Simulation summary

| Compound | Case | Functional | Remark | Result |
|---|---|---|---|---|
| SiH4 adsorbed on a-Si2N2O (1.7 NH2 nm⁻², 3.4 OH nm⁻², 3.4 NH nm⁻²) | coverage 0.85 per nm², intact | r²SCAN+rVV10 | one small patch, and a learned potential made the glass; the surface is metastable, as it has a lower form | surface preparation energy (distortion to the adsorption geometry) 0.00 eV; deformation energy of the adsorbate 0.00 eV; adsorbate-surface interaction energy relative to the deformed fragments -0.30 eV; dispersion component of the adsorption energy from the nonlocal correlation functional -0.17 eV; ΔZPE_ads 0.05 eV; highest-frequency harmonic mode of the adsorbate 2258 1/cm |
| BH3 on α-cristobalite SiO2(101) with 4.9 single silanols per nm² | coverage 0.61 per nm², intact | r²SCAN+rVV10 | - | surface preparation energy (distortion to the adsorption geometry) 0.21 eV; deformation energy of the adsorbate 0.53 eV; adsorbate-surface interaction energy relative to the deformed fragments -1.67 eV; dispersion component of the adsorption energy from the nonlocal correlation functional -0.09 eV; ΔZPE_ads 0.15 eV; highest-frequency harmonic mode of the adsorbate 2576 1/cm |
| NbCl5 adsorbate on the clean (110) surface of tungsten | coverage 0.88 per nm², intact | r²SCAN+rVV10 | at best metastable, as a reacted form is lower in r2SCAN+rVV10 | surface preparation energy (distortion to the adsorption geometry) 0.42 eV; deformation energy of the adsorbate 3.14 eV; adsorbate-surface interaction energy relative to the deformed fragments -8.45 eV; dispersion component of the adsorption energy from the nonlocal correlation functional -0.91 eV; ΔZPE_ads 0.00 eV; highest-frequency harmonic mode of the adsorbate 338 1/cm |
| NH3 on unterminated 4H-SiC(11-20) | coverage 0.93 per nm², intact | r²SCAN+rVV10 | - | surface preparation energy (distortion to the adsorption geometry) 0.24 eV; deformation energy of the adsorbate 0.06 eV; adsorbate-surface interaction energy relative to the deformed fragments -2.67 eV; dispersion component of the adsorption energy from the nonlocal correlation functional -0.16 eV; ΔZPE_ads 0.13 eV; highest-frequency harmonic mode of the adsorbate 3520 1/cm |
| EtOH adsorbed on bare Cu2O(111) | coverage 0.81 per nm², intact | r²SCAN+rVV10 | - | surface preparation energy (distortion to the adsorption geometry) 0.42 eV; deformation energy of the adsorbate 0.05 eV; adsorbate-surface interaction energy relative to the deformed fragments -1.79 eV; dispersion component of the adsorption energy from the nonlocal correlation functional -0.26 eV |
| Sn(NMe2)4 adsorbed on Mo(110), with half a layer of O in threefold hollows (2×1) | coverage 0.89 per nm², intact | r²SCAN+rVV10 | - | surface preparation energy (distortion to the adsorption geometry) 0.60 eV; deformation energy of the adsorbate 1.43 eV; adsorbate-surface interaction energy relative to the deformed fragments -4.90 eV; dispersion component of the adsorption energy from the nonlocal correlation functional -1.33 eV |
| CH4 on free-standing graphene | coverage 0.77 per nm², intact | r²SCAN+rVV10 | - | surface preparation energy (distortion to the adsorption geometry) 0.00 eV; deformation energy of the adsorbate 0.00 eV; adsorbate-surface interaction energy relative to the deformed fragments -0.13 eV; dispersion component of the adsorption energy from the nonlocal correlation functional -0.08 eV; ΔZPE_ads 0.02 eV; highest-frequency harmonic mode of the adsorbate 3144 1/cm |
| AlEt3 adsorbed on Si(111), with one CH3 on each top Si atom | coverage 0.87 per nm², intact | r²SCAN+rVV10 | - | surface preparation energy (distortion to the adsorption geometry) 0.01 eV; deformation energy of the adsorbate 0.02 eV; adsorbate-surface interaction energy relative to the deformed fragments -0.62 eV; dispersion component of the adsorption energy from the nonlocal correlation functional -0.39 eV |
| dicobalt hexacarbonyl tert-butylacetylene adsorbed on bare amorphous InGaZnO4 | coverage 0.86 per nm², intact | r²SCAN+rVV10 | one small patch, and a learned potential made the glass | surface preparation energy (distortion to the adsorption geometry) 0.07 eV; deformation energy of the adsorbate 0.10 eV; adsorbate-surface interaction energy relative to the deformed fragments -1.64 eV; dispersion component of the adsorption energy from the nonlocal correlation functional -0.75 eV |
| EtI adsorbed on Ru(0001), with a full layer of H in fcc hollows | coverage 0.99 per nm², intact | r²SCAN+rVV10 | - | surface preparation energy (distortion to the adsorption geometry) 0.01 eV; deformation energy of the adsorbate 0.00 eV; adsorbate-surface interaction energy relative to the deformed fragments -0.47 eV; dispersion component of the adsorption energy from the nonlocal correlation functional -0.33 eV |
| HCl adsorption on clean Ia-3 Y2O3(111) | coverage 0.52 per nm², intact | r²SCAN+rVV10 | at best metastable, as a reacted form is lower in r2SCAN+rVV10 | surface preparation energy (distortion to the adsorption geometry) 0.02 eV; deformation energy of the adsorbate 0.00 eV; adsorbate-surface interaction energy relative to the deformed fragments -0.46 eV; dispersion component of the adsorption energy from the nonlocal correlation functional -0.14 eV; ΔZPE_ads 0.04 eV; highest-frequency harmonic mode of the adsorbate 2889 1/cm |
| GaCl adsorbate on the clean (111) surface of copper | coverage 1.14 per nm², intact | r²SCAN+rVV10 | - | surface preparation energy (distortion to the adsorption geometry) 0.02 eV; deformation energy of the adsorbate 0.04 eV; adsorbate-surface interaction energy relative to the deformed fragments -1.94 eV; dispersion component of the adsorption energy from the nonlocal correlation functional -0.25 eV; ΔZPE_ads 0.03 eV; highest-frequency harmonic mode of the adsorbate 431 1/cm |
| MgCp2 adsorbed on θ-TaN(0001), with a full layer of NH in the places of the next N | coverage 1.12 per nm², intact | r²SCAN+rVV10 | an idealized termination | surface preparation energy (distortion to the adsorption geometry) 0.02 eV; deformation energy of the adsorbate 0.01 eV; adsorbate-surface interaction energy relative to the deformed fragments -0.61 eV; dispersion component of the adsorption energy from the nonlocal correlation functional -0.48 eV |
| O3 adsorbate on the clean (0001) surface of cobalt | coverage 1.19 per nm², intact | r²SCAN+rVV10 | at best metastable, as a reacted form is lower in r2SCAN+rVV10 | surface preparation energy (distortion to the adsorption geometry) 0.28 eV; deformation energy of the adsorbate 0.77 eV; adsorbate-surface interaction energy relative to the deformed fragments -4.20 eV; dispersion component of the adsorption energy from the nonlocal correlation functional -0.21 eV; ΔZPE_ads 0.01 eV; highest-frequency harmonic mode of the adsorbate 855 1/cm |
| SiCl4 on an isolated monolayer of WS2 | coverage 0.72 per nm², intact | r²SCAN+rVV10 | - | surface preparation energy (distortion to the adsorption geometry) 0.00 eV; deformation energy of the adsorbate 0.00 eV; adsorbate-surface interaction energy relative to the deformed fragments -0.38 eV; dispersion component of the adsorption energy from the nonlocal correlation functional -0.30 eV; ΔZPE_ads 0.01 eV; highest-frequency harmonic mode of the adsorbate 614 1/cm |
| CF3COOH on bare beta-Mo2N(001) | coverage 0.69 per nm², intact | r²SCAN+rVV10 | the surface is metastable, as it has a lower form | surface preparation energy (distortion to the adsorption geometry) 0.30 eV; deformation energy of the adsorbate 3.35 eV; adsorbate-surface interaction energy relative to the deformed fragments -6.17 eV; dispersion component of the adsorption energy from the nonlocal correlation functional -0.45 eV |
| AlCl3 adsorbed on bare WC(0001), ending in W | coverage 1.14 per nm², intact | r²SCAN+rVV10 | at best metastable, as a reacted form is lower in r2SCAN+rVV10 | surface preparation energy (distortion to the adsorption geometry) 0.15 eV; deformation energy of the adsorbate 0.72 eV; adsorbate-surface interaction energy relative to the deformed fragments -3.50 eV; dispersion component of the adsorption energy from the nonlocal correlation functional -0.55 eV; ΔZPE_ads 0.02 eV; highest-frequency harmonic mode of the adsorbate 488 1/cm |
| NH3 on fluorinated wurtzite ZnO(10-10) with 11.9 F/nm² | coverage 0.75 per nm², intact | r²SCAN+rVV10 | the surface is metastable, as it has a lower form; a bond of the surface opens | surface preparation energy (distortion to the adsorption geometry) 0.88 eV; deformation energy of the adsorbate 0.01 eV; adsorbate-surface interaction energy relative to the deformed fragments -2.23 eV; dispersion component of the adsorption energy from the nonlocal correlation functional -0.08 eV; ΔZPE_ads 0.13 eV; highest-frequency harmonic mode of the adsorbate 3572 1/cm |
| BMe3 adsorbed on hydroxylated monoclinic ZrO2(-111), with 4.5 bridging OH per nm² | coverage 0.75 per nm², intact | r²SCAN+rVV10 | a bond of the surface opens | surface preparation energy (distortion to the adsorption geometry) 0.34 eV; deformation energy of the adsorbate 1.43 eV; adsorbate-surface interaction energy relative to the deformed fragments -2.84 eV; dispersion component of the adsorption energy from the nonlocal correlation functional -0.50 eV |
| Si(nPr)(OMe)3 adsorbed on TiN(111), with a full layer of O in the places of the next N, and H on one O in three | coverage 0.62 per nm², intact | r²SCAN+rVV10 | an idealized termination | surface preparation energy (distortion to the adsorption geometry) 0.12 eV; deformation energy of the adsorbate 0.12 eV; adsorbate-surface interaction energy relative to the deformed fragments -1.45 eV; dispersion component of the adsorption energy from the nonlocal correlation functional -0.61 eV |
| CHF3 adsorbed on NH2/NH3-terminated AlN(0001), 3 NH2 and 1 NH3 per 4 top Al atoms | coverage 1.00 per nm², intact | r²SCAN+rVV10 | the slab has an unscreened polarization field | surface preparation energy (distortion to the adsorption geometry) 0.01 eV; deformation energy of the adsorbate 0.00 eV; adsorbate-surface interaction energy relative to the deformed fragments -0.28 eV; dispersion component of the adsorption energy from the nonlocal correlation functional -0.13 eV; ΔZPE_ads 0.01 eV; highest-frequency harmonic mode of the adsorbate 3073 1/cm |
| adsorbed N2H4 on the Si0.5Ge0.5(100)-2×1 surface with singly Cl-terminated dimers (one Cl per dimer atom) | coverage 0.82 per nm², intact | r²SCAN+rVV10 | one random arrangement of the alloy | surface preparation energy (distortion to the adsorption geometry) 1.41 eV; deformation energy of the adsorbate 0.16 eV; adsorbate-surface interaction energy relative to the deformed fragments -2.30 eV; dispersion component of the adsorption energy from the nonlocal correlation functional -0.28 eV; ΔZPE_ads 0.11 eV; highest-frequency harmonic mode of the adsorbate 3512 1/cm |
| atomic O adsorbed on hydroxylated β-Ga2O3(010), with 5.8 terminal OH and 5.8 bridging OH per nm² | coverage 0.73 per nm² | r²SCAN+rVV10 | at best metastable, as a reacted form is lower in r2SCAN+rVV10; a bond of the surface opens | surface preparation energy (distortion to the adsorption geometry) 3.39 eV; adsorbate-surface interaction energy relative to the deformed fragments -5.13 eV; dispersion component of the adsorption energy from the nonlocal correlation functional -0.11 eV; ΔZPE_ads 0.10 eV; highest-frequency harmonic mode of the adsorbate 906 1/cm |
| PH3 on amorphous Al2O3 (7.2 F per nm²) | coverage 0.90 per nm², intact | r²SCAN+rVV10 | one small patch, and a learned potential made the glass; the surface is metastable, as it has a lower form | surface preparation energy (distortion to the adsorption geometry) 0.31 eV; deformation energy of the adsorbate 0.09 eV; adsorbate-surface interaction energy relative to the deformed fragments -1.26 eV; dispersion component of the adsorption energy from the nonlocal correlation functional -0.13 eV; ΔZPE_ads 0.08 eV; highest-frequency harmonic mode of the adsorbate 2482 1/cm |
| AlMeCl2 adsorbed on bare NiAl(110) | coverage 1.08 per nm², intact | r²SCAN+rVV10 | - | surface preparation energy (distortion to the adsorption geometry) 0.17 eV; deformation energy of the adsorbate 1.44 eV; adsorbate-surface interaction energy relative to the deformed fragments -3.27 eV; dispersion component of the adsorption energy from the nonlocal correlation functional -0.41 eV |
| HF on Ge(111) whose top Ge atoms each carry one Cl | coverage 0.80 per nm², intact | r²SCAN+rVV10 | - | surface preparation energy (distortion to the adsorption geometry) 0.00 eV; deformation energy of the adsorbate 0.01 eV; adsorbate-surface interaction energy relative to the deformed fragments -0.18 eV; dispersion component of the adsorption energy from the nonlocal correlation functional -0.05 eV; ΔZPE_ads 0.02 eV; highest-frequency harmonic mode of the adsorbate 4001 1/cm |
| HBr on amorphous HfO2 (6.7 F per nm²) | coverage 0.84 per nm², intact | r²SCAN+rVV10 | one small patch, and a learned potential made the glass; the surface is metastable, as it has a lower form; at best metastable, as a reacted form is lower in r2SCAN+rVV10; a bond of the surface opens | surface preparation energy (distortion to the adsorption geometry) 0.48 eV; deformation energy of the adsorbate 0.22 eV; adsorbate-surface interaction energy relative to the deformed fragments -1.35 eV; dispersion component of the adsorption energy from the nonlocal correlation functional -0.15 eV; ΔZPE_ads 0.03 eV; highest-frequency harmonic mode of the adsorbate 1307 1/cm |
| atomic F adsorbed on hydroxylated anatase TiO2(001), with 4.7 terminal OH per nm² | coverage 0.78 per nm² | r²SCAN+rVV10 | the real surface's reconstruction is left out | surface preparation energy (distortion to the adsorption geometry) 2.63 eV; adsorbate-surface interaction energy relative to the deformed fragments -4.66 eV; dispersion component of the adsorption energy from the nonlocal correlation functional -0.13 eV; ΔZPE_ads 0.06 eV; highest-frequency harmonic mode of the adsorbate 511 1/cm |
| SiI4/β-Si3N4(0001) with 6.0 NH2 and 6.0 NH per nm² | coverage 0.67 per nm², intact | r²SCAN+rVV10 | - | surface preparation energy (distortion to the adsorption geometry) 0.02 eV; deformation energy of the adsorbate 0.01 eV; adsorbate-surface interaction energy relative to the deformed fragments -0.57 eV; dispersion component of the adsorption energy from the nonlocal correlation functional -0.38 eV; ΔZPE_ads 0.01 eV; highest-frequency harmonic mode of the adsorbate 410 1/cm |
| AsH3 adsorbed on Ir(111), with a quarter layer of O in fcc hollows (2×2) | coverage 0.98 per nm², intact | r²SCAN+rVV10 | - | surface preparation energy (distortion to the adsorption geometry) 0.10 eV; deformation energy of the adsorbate 0.17 eV; adsorbate-surface interaction energy relative to the deformed fragments -2.10 eV; dispersion component of the adsorption energy from the nonlocal correlation functional -0.32 eV; ΔZPE_ads 0.10 eV; highest-frequency harmonic mode of the adsorbate 2259 1/cm |
| atomic Cl adsorbed on GaN(0001), with H on three in four of the top Ga atoms | coverage 0.95 per nm² | r²SCAN+rVV10 | a self-trapped state could be lower; the gap nearly closes, so it's sensitive to the cell and method; the slab has an unscreened polarization field; at best metastable, as a reacted form is lower in r2SCAN+rVV10 | surface preparation energy (distortion to the adsorption geometry) 0.67 eV; adsorbate-surface interaction energy relative to the deformed fragments -2.60 eV; dispersion component of the adsorption energy from the nonlocal correlation functional -0.15 eV; ΔZPE_ads 0.03 eV; highest-frequency harmonic mode of the adsorbate 383 1/cm |
| SiMe2(NMe2)2 adsorbed on hydroxylated rutile SnO2(110), with 4.7 terminal OH and 4.7 bridging OH per nm² | coverage 0.78 per nm², intact | r²SCAN+rVV10 | - | surface preparation energy (distortion to the adsorption geometry) 0.24 eV; deformation energy of the adsorbate 0.23 eV; adsorbate-surface interaction energy relative to the deformed fragments -1.26 eV; dispersion component of the adsorption energy from the nonlocal correlation functional -0.53 eV |